{"compound": "tungsten molybdenum selenide W3MoSe8", "space_group": "P-6m2, no. 187", "system": "+2.4% biaxial strain in the (0001) plane, other dimensions held", "method": "r2SCAN+rVV10", "lowest optical phonon frequency at Γ (imaginary shown as negative) [cm⁻¹]": 13.71}
{"compound": "Zr3Se2Te4", "space_group": "P-3m1, no. 164", "method": "rVV10", "volume per atom [Å^3/atom]": 29}
{"compound": "hafnium oxide Hf4O", "space_group": "Pm-3m, no. 221", "method": "HSE06", "volume per atom [Å^3/atom]": 18}
{"compound": "GeSiCSn", "space_group": "R3m, no. 160", "method": "AM05", "density of states N(E) averaged over approximately EF ± 0.2 eV [states/eV per atom]": 0.044}
{"compound": "Fe5Ni intermetallic", "space_group": "P4/mmm, no. 123", "system": "-1.5% uniaxial strain along [001]", "method": "HISS", "remark": "not the ground state", "net magnetization [μ_B/atom]": 2.6}
{"compound": "SrRuTeO6", "space_group": "P312, no. 149", "system": "-2.4% uniaxial strain along [0001]", "method": "HSEsol", "net magnetization [μ_B/atom]": 0.2}
{"compound": "Y2AsO2", "space_group": "I4/mmm, no. 139", "method": "WC", "formation enthalpy [eV atom⁻¹]": -2.9}
{"compound": "BeAg2I3Br", "space_group": "Cm, no. 8", "method": "LDA", "remark": "doubtful: it includes the strain energy of another functional's geometry", "formation enthalpy [eV atom⁻¹]": -0.7}
{"compound": "TiPtS2Se2", "space_group": "P-3m1, no. 164", "method": "BEEF-vdW", "remark": "doubtful: it relaxed to a cell whose proportions differ from the given one's by over 8%", "density of states N(E) averaged over approximately EF ± 0.2 eV [states/eV per atom]": 0.162, "Hill shear modulus [GPa]": 15.91, "VRH Young's modulus [GPa]": 39.11, "C11 [GPa]": 119.1, "C12 [GPa]": 29.69, "C13 [GPa]": 5.95}
{"compound": "BaCaZnAg", "space_group": "Amm2", "method": "vdW-DF2", "density of states N(E) averaged over approximately EF ± 0.2 eV [states/eV per atom]": 0.751, "mean Fermi velocity ⟨vF⟩ [10⁵ m/s]": 3.817}
{"compound": "yttrium aluminum oxide Y3AlO", "space_group": "Pm-3m, no. 221", "method": "MACE-MPA-0 (machine-learned potential)", "volume per atom [Å^3/atom]": 22}
{"compound": "dysprosium ruthenium phosphide DyRu2P2", "space_group": "I4/mmm, no. 139", "method": "SevenNet-0 (machine-learned potential)", "formation enthalpy [eV atom⁻¹]": -1.1}